Within r2SCAN on r2SCAN+rVV10 geometries, a T-phase (P42/nmc) ZrO2 (100) film with 8 layers of metal ions and vacuum on both sides (planes indexed using lattice constants 3.6, 3.6, 5.2 Å, after adsorption of 1 HCl on each face of the 37 Å² cell) (remark: not checked against measurements; sensitive to the arrangement of H) is found to have a magnitude of the difference between its faces' vacuum levels of 0.01 eV. a free-standing (100) slab of antipolar orthorhombic (Pbca) HfO2 with 6 cation layers (planes indexed using lattice constants 10.0, 5.2, 5.0 Å, after adsorption of 2 NH3 on each face of the 26 Å² cell) was studied in r2SCAN+rVV10 (remark: not checked against measurements; sensitive to the arrangement of H), where its magnitude of the difference between its faces' vacuum levels equals 0.00 eV and its change in ionisation energy from the bare film (from the bulk band edge, mean of both faces) equals -2.58 eV.